{"formula": "halite (common salt)", "case": "(110) slab, 18.1 Å thick", "xc": "PBE0@PBE", "ionization potential (IP) [eV]": 7.7, "experiment": "NaCl (Fm-3m): ionisation energy = 8.54 eV (photoelectric threshold)"}
{"formula": "carbon (C)", "case": "nitrogen at a substitutional site in a sheet, sublattice concentration 1/32", "xc": "DFT-PBE", "remark": "doubtful: the moment doesn't fit the electron count, so bands are partly filled on this k-mesh", "M_tot per cell [μB]": 0.556, "highest spin magnetic moment among all atomic sites [μB]": 0.050}